Computed values

At the rev-vdW-DF2 level, the band of the O-H stretch of hydrogen-bonded OH bonded to Si (the lower in wavenumber of 2 such; one mode per cell) at the reacting site after the step O-H* + Hf(MeCp)2Me(OMe) → O-Hf(MeCp)2(OMe)* + CH4 on hydroxylated α-cristobalite SiO2(101) (single silanols, 4.9 OH/nm²) (1.6 nm² per periodic cell) (remark: not checked against measurements; the product may have lower forms) shows an out-of-plane IR intensity per cell of 64 km/mol.
According to DFT-PBEsol, the band of the rock of SiH2 bonded to two Si (the lower in wavenumber of 2 such; one mode per cell) at the reacting site before the step H* + H* → H2(g) (with both atoms from the first of two neighbouring top atoms that aren't dimerised (SiH-H and SiH-H); each site atom also has an outer H) on H-terminated Si(001)-(2×1) (2.4 nm² per periodic cell) (remark: not checked against measurements; less sure, as it couples to atoms that were held) has an out-of-plane IR intensity per cell of 0.0 km/mol.
At the rev-vdW-DF2 level, the band of the N-C stretch of CH3 bonded to N (mixed with the rock of CH3 bonded to C; the higher in wavenumber of 2 such; one mode per cell) at the reacting site after the step Hf(NEtMe)4 → Hf(NEtMe)3* + NEtMe* on pristine β-Si3N4(0001) (1.5 nm² per periodic cell) (remark: not checked against measurements; the product may have lower forms) shows an out-of-plane IR intensity per cell of 17 km/mol.
According to DFT-PBEsol, the band of the rock of CH3 bonded to C (the lower in wavenumber of 2 such; 2 modes per cell) at the reacting site after the step O-H* + Hf(MeCp)2Me(OMe) → O-Hf(MeCp)2(OMe)* + CH4 on OH-terminated α-Al2O3(0001) with 15.3 bridging OH nm⁻² (1.4 nm² per periodic cell) (remark: not checked against measurements; the product may have lower forms; rough, from few k-points) has an infrared intensity per cell, sum of the two in-plane polarizations of 1.7 km/mol.